| crystal | space group | method | formation energy [eV atom⁻¹] |
|---|---|---|---|
| YFe4Si2 | #58 | r²SCAN | -0.4 |
| KIrSe2 | #164 | r²SCAN | -0.8 |
| La4BiTe3 | #139 | r2SCAN+rVV10 | -1.7 |
| shirokshinite (K0.5Na0.5MgSi2O5F) | - | r²SCAN | -3.1 |
| TiTaSi | #139 | r²SCAN | -0.6 |
| CaB2C2 | #140 | r2SCAN+rVV10 | -0.4 |
| FeAsO3 | #62 | r2SCAN+U | -1.4 |
| La3Ta2N6 | #139 | r²SCAN | -1.6 |
| BaTa2O6 | P-31m | HSEsol | -3.2 |
| ZrTiAl | #194 | r²SCAN | -0.4 |
| Sr16V8O31 | #1 | r2SCAN+U | -3.0 |
| CsLiSO3·2H2O | Cm | r2SCAN+rVV10 | -1.5 |